Crystal; Symmetry; System; Method; Mean distance to the nearest neighbour [Å]
MnMoAs2; Pmn21, No. 31; AFM ↑↓↑↓; PBEsol; 2.452